compound, symmetry, theory, remark, maximum zone-center phonon frequency (no LO-TO splitting) [cm^-1]
Sc2BiSbO8, Cmmm, GGA-PBEsol, without LO-TO splitting, 715
NiAu4Cu5 intermetallic, P4/mmm, GGA-PBEsol, without LO-TO splitting, 253
barium lanthanum rhodium oxide Ba2LaRhO6, Fm-3m, MACE-MPA-0 (machine-learned potential), without LO-TO splitting, 683
Pt4PdNi5, P4/mmm, EAM (force field), without LO-TO splitting, 249
Fe2CaSiP, I4mm, PET-OMat-S (machine-learned potential), without LO-TO splitting, 414
BaPtAl2 intermetallic, Cmcm, GGA-PBEsol, without LO-TO splitting, 337
TaWMo2 intermetallic, Imm2, EAM (force field), without LO-TO splitting, 251
Y3Ru2Au intermetallic, P4/mmm, SevenNet-l3i5 (machine-learned potential), without LO-TO splitting, 174
CuTa2O6, Imm2, GGA-PBEsol, without LO-TO splitting, 907
ordered Mg0.4Cd0.6S0.8Se0.2, Imm2, PET-OMat-S (machine-learned potential), without LO-TO splitting, 356
hafnium molybdenum silicide HfMoSi, P-62m, PET-OMAD-S (machine-learned potential), without LO-TO splitting, 412
In2Ga2BAs5, I-4m2, GGA-PBEsol, without LO-TO splitting, 509
ScAuAg, P4/mmm, SevenNet-0 (machine-learned potential), without LO-TO splitting, 207
Sr6PtBi2 intermetallic, P-62m, PET-OMat-S (machine-learned potential), without LO-TO splitting, 140
ScSbTe3, Pnma, GGA-PBEsol, without LO-TO splitting, 249
WCo2Al intermetallic, P4/mmm, MACE-MPA-0 (machine-learned potential), without LO-TO splitting, 319